Simulation summary

Within rev-vdW-DF2, the reaction SiHCl2* → SiCl2* + H* on Ni/Si-terminated NiSi(010) (axes b < a < c) (remark: this method missed its lab check) is found to have a transition-state energy relative to the adsorbed reactant of 0.47 eV. a single Mg adatom at a close-packed step of Rh(100) was studied in r2SCAN+rVV10 (remark: this method missed its lab check on metal adatoms; the program warned about an electronic state; the slab's magnetism may be an artefact), where its adsorption energy at the step foot, relative to the free atom (negative = bound) equals -3.733 eV. Within ωB97M-V/SMD//B3LYP-D4, the splitting of the silicon–chlorine bond of Si(SiH3)3–Cl (a cluster mimicking silicon etched with a halogen) by HF2⁻ in water (explicit solvation by 6 further H2O, 1 mol dm⁻³ etchant, by an associative mechanism) (remark: this method missed its lab check) is found to have a Gibbs free energy of association of the separated reactants into the reactant complex at 25 °C of 17.8 kJ/mol, a relative Gibbs energy of the intermediate adduct (25 °C, separated reactants taken as zero) of -4.2 kJ/mol and a Gibbs free energy of the product complex relative to the separated reactants at 25 °C of -21.4 kJ/mol. Within HSE, a dangling bond on a Si atom back-bonded to three Si atoms, with O added, near the interface between Si2N2O and Si(001) (at a depth of 1.0 Å in the Si from interface 2) (remark: one site in one model; the site was built around H, so may be tight; a lower structure may be missing; the passivant also bonds to other atoms; not checked against measurements) is found to have a defect passivation energy with chemical potentials set by O2 molecules (Fermi energy at Si midgap, negative if exothermic) of -3.63 eV and a reaction energy for defect + H2O → passivated defect + H2 (negative if exothermic), Fermi level at midgap of Si of -1.02 eV. Within r2SCAN on r2SCAN+rVV10 geometries, a Si atom (in SiH2; bonded to 2 H, and to 2 O of the surface) of the adsorbed product of the step O-H* + O-SiH2Cl* → (O)2SiH2* + HCl (earlier: SiH2Cl2 binds at O-H and loses Cl as HCl) on OH/H-terminated Si(100)-(2×1) (one of each per dimer, all OH on the same side of the dimer row) (adsorbed at an areal density of 0.85/nm²) (remark: the surface is metastable, as it has a lower form; the product may have lower forms) is found to have a ground-state QTAIM charge of Si of 2.93 e, a QTAIM charge of Si in the presence of the core hole, including the hole's charge of 2.67 e and a core-hole-induced increase in the adsorbate's Bader electron count (overestimates CT) of 0.45. an isolated slab with 5 metal-atom layers built from bulk non-polar Pbcn HfO2 in the (111) orientation (Miller indices referred to a 4.9 × 5.7 × 5.2 Å cell, under -3% biaxial strain, clean surfaces) was studied in r2SCAN+rVV10 (remark: not checked against measurements; it may have no barrier to the lower form; only metastable), where its average bond length of 2-fold coordinated O at the surface with the higher vacuum level equals 2.00 Å, its average Bader charge of 2-fold cation-coordinated oxygen at the higher-vacuum-level surface equals -1.27 e, its average bond length of 3-fold coordinated O at the surface with the higher vacuum level equals 2.10 Å, its average Bader charge of 3-fold cation-coordinated oxygen at the higher-vacuum-level surface equals -1.31 e, its average bond length of 4-fold coordinated O at the surface with the higher vacuum level equals 2.25 Å and its average Bader charge of 4-fold cation-coordinated oxygen at the higher-vacuum-level surface equals -1.39 e. The Si(Ge)-Si(Ge) associate in α-quartz GeO2 [P3121] (charge 0, C1 symmetry, local vibrational mode: the 5th highest of 16) was studied in r²SCAN (remark: may lie within the host's longitudinal optical band), where its proportion of the vibrational mode's kinetic energy carried by an O neighbour 1.63 Å away from the Si of the defect (greatest share of 3 such neighbours) equals 0.23, its mode kinetic energy fraction on O at 1.62 Å from the defect's Si equals 0.17, its KE(Si)/KE(mode) for one of the defect's two Si atoms equals 0.14, its KE(O)/KE(mode) for O at 1.63 Å from defect Si (2nd highest ratio of 3 such atoms) equals 0.13, its fractional contribution to the mode's kinetic energy from the defect's other silicon atom equals 0.06 and its proportion of the vibrational mode's kinetic energy carried by an O neighbour 1.63 Å away from the Si of the defect (3rd greatest share of 3 such neighbours) equals 0.05. Within CCSD(T)//ωB97X-D3(BJ), the gas-phase dissociative ionization e⁻ + B(CH2tBu)Cl2 → B(CH2tBu)Cl + Cl⁺ + 2 e⁻ (remark: not checked against measurements) is found to have a thermochemical reaction threshold ΔE(0 K) of 18.01 eV. one Nb atom on free-standing monolayer 1T-PtS2 with two S vacancies, one in each face and as close as they can be (at the transition state for passing through) was studied in r2SCAN+rVV10, where its energy cost of deforming the sheet equals 3.72 eV. V_O+H near the interface of the HfO2/SiO2/Si(001) stack (model 2) (0.0 Å deep in Si, interface 1, top SiO2/Si(001) interface) was studied in HISS (remark: one site in one model; a metastable level in HSE06; the same calculation in HSE06 missed its lab check), where its +1/0 trap level above the silicon valence band edge equals 1.05 eV and its 0/-1 trap level above the silicon valence band edge equals 1.20 eV. the first intermediate in the aqueous cleavage of the Si-Ge bond of SiH(OH)2-GeH3 (a cluster model of SiGe) by F⁻ with NH4⁺ (3 further explicit waters, etchant at 1 mol/L, its parts already together, associative path; at this point: adduct) was studied in ωB97M-V/SMD//B3LYP-D4, where its Wiberg bond order between the central Si and the leaving Ge equals 0.88, its intrinsic atomic orbital partial charge on the central silicon atom equals 1.31 e, its intrinsic atomic orbital (IAO) charge of the departing germanium equals 0.11 e and its bond order (Wiberg) of the new Si–F linkage equals 0.39. The (111) facet of FeAl intermetallic [Pm-3m] (Fe atom 1.19 Å below the topmost atom on the Fe-terminated side of a relaxed 16.4 Å thick (1×1) slab, other side Al-terminated, cleaved between planes 0.82 Å apart) was studied in r²SCAN (remark: a lower, probably false magnetic state was set aside), where its vertical shift from the bulk lattice site (positive towards the vacuum) equals 0.20 Å, its magnitude of the lateral shift from the unrelaxed bulk position equals 0.00 Å, its Bader charge equals -1.21 e and its closest Fe-Al contact equals 2.4 Å. Within PBEsol ΔSCF on HSE06 geometries, a C atom (bonded to 1 B at 1.64 Å and 3 Si at 1.90 to 1.91 Å; bonded to the added B; 1.3 Å into the 4H-SiC from the interface at the Si face (0001) of 4H-SiC) at a Si dangling bond (backed by three C) with B in place of the Si (charge 0; 1.2 Å into the 4H-SiC from the interface at the Si face (0001) of 4H-SiC) in a stack of SiO2 on the {0001} faces of 4H-SiC (remark: atoms' shifts narrowly missed their lab check; one small model of the interface) is found to have a defect-induced shift in the C 1s binding energy of the same atom of 0.21 eV, a C 1s binding-energy shift excluding final-state screening, vs. the same atom with no defect of 0.25 eV and a screening part of the defect-induced C 1s core-level shift (same atom, with vs. without the defect) of -0.04 eV. An unsupported (100) film with a thickness of 1.68 nm, made of PtSi (platinum silicide) [Pnma] (24 atomic layers thick, terminated on each side by Si 0.96 Å above the next Pt plane before relaxation, current in the [001] direction at 300 K) was studied in r²SCAN (remark: not checked against measurements), where its ballistic conductance per unit width for a Fermi level shift of -0.2 eV equals 8.28 G₀/nm, its ballistic conductance per unit width for a Fermi level shift of -0.1 eV equals 8.30 G₀/nm, its ballistic conductance per unit width for a Fermi level shift of +0.1 eV equals 7.66 G₀/nm and its ballistic conductance per unit width for a Fermi level shift of +0.2 eV equals 7.66 G₀/nm. The removal of one surface atom as GaBr3(g) on initially bare GaAs(110), after adsorbing 6.7 HBr per nm² (1.35 nm² cell) was studied in r2SCAN+rVV10 (remark: not checked against measurements; a rebuilt layer, which a real surface needn't reach; an upper bound), where its energy of removal at the most favourable site found, using surface ligands where any are needed equals 2.77 eV. MgZnO2 (Pmc21) with 6.25% of the Mg sites occupied by Si (1.3×10²¹ cm⁻³) (chemically ordered alloy, periodic neutral impurities, r2SCAN lattice of the undoped host, spin-orbit coupling neglected) was studied in LAK on r2SCAN geometries (remark: not checked against measurements), where its free-electron-to-donor ratio n/N_D equals 2.